Simulation summary

We ran DD-PBE0 on HSE06 geometries on the Al–Y complex (Al_Zr–Y_Zr) in baddeleyite (zirconia) (charge -1, spin 1/2, about C1 symmetry, nucleus: Zr with 7 O at 2.03 to 2.33 Å, 3.72 Å from the atom with the most spin) (remark: this charge is never the stable one; the isotropic part is numerically unsure by about 3 MHz; the isotropic part lacks core polarization) and found that its isotropic ⁹¹Zr hyperfine coupling a is 1.34 MHz. We ran PBEsol on HSE06 geometries on the Sr–H complex (Sr_Hf–H_i) in ordered Hf0.5Zr0.5O2 in Pc, monoclinic (polar orthorhombic phase, Hf and Zr in alternate (001) planes, charge 0, spin 1/2, about C1 symmetry, nucleus: Zr with 7 O at 2.02 to 2.29 Å, 4.02 Å from the atom with the most spin) (remark: this charge is never the stable one; the isotropic part is numerically unsure by about 3 MHz; the isotropic part lacks core polarization) and found that its isotropic ⁹¹Zr hyperfine coupling a is -11.6 MHz.